Simulation summary

compound, system, theory, shortest Mg–Mo interatomic distance [angstrom], net atomic charge of the Mg solute from Bader analysis [e], "segregation-induced normal expansion of the grain boundary, relative to the undecorated boundary [angstrom]"
Mg at the (114)[1-10] Σ9 STGB of bcc Mo, "occupying Mo lattice sites, 2.37 solutes per nm²", r2SCAN meta-GGA, 2.78, 1.57, 0.07